Calculated properties

We ran SevenNet-l3i5 (machine-learned potential) on Bi4Te3O4 [Amm2] (remark: without LO-TO splitting) and found that its highest Γ-point phonon frequency is 319 1/cm.
We ran DFT (PBEsol) on rutile-type SiO2 and found that its shear modulus (VRH average) is 211.2 GPa, its E_Hill is 511.2 GPa, its C11 is 424.4 GPa, its C12 is 200.3 GPa, its C13 is 184.4 GPa and its C33 is 716.3 GPa. Measurements on it find a shear modulus of 220 GPa (stishovite (rutile structure), 298 K, isotropic average), a Young's modulus of 536.16 GPa (stishovite, 298 K, isotropic aggregate average from single-crystal elastic constants), a C11 of 453 GPa (stishovite (rutile structure), 298 K), a C12 of 211 GPa (stishovite (rutile structure), 298 K), a C13 of 203 GPa (stishovite (rutile structure), 298 K) and a C33 of 776 GPa (stishovite (rutile structure), 298 K).
We ran DFT (r2SCAN) on Al2CO [P-4m2] and found that its directionally averaged hole effective mass (harmonic mean) is 0.698 m₀.
When PdMoW2 [P4/mmm] is calculated with vdW-DF2, the DOS within ~0.2 eV of E_F is 1.042 states/eV per atom and the average electron speed at the Fermi level is 3.461 10⁵ m/s.
When NbS2 [C2/m] is calculated with SCAN, the DOS within ~0.4 eV of E_F is 0.511 states/eV per atom.
We ran HSE12 on Au2K3Br [P4/mmm] and found that its calculated lowest direct bandgap is 2.195 eV.
We ran rVV10 on Ga4BrCl3 [Cm] and found that its shear modulus (VRH average) is 10.40 GPa, its E_Hill is 26.14 GPa, its highest zone-center phonon frequency of the computed cell is 292.2 1/cm, its enthalpy of mixing ΔH_mix from the Cmcm end members GaCl and GaBr is 2.748 meV atom⁻¹ and its VRH Poisson's ratio is 0.257.
We ran MACE-MPA-0 (machine-learned potential) on YSbO4 [P21/c] and found that its bulk modulus K is 149 GPa.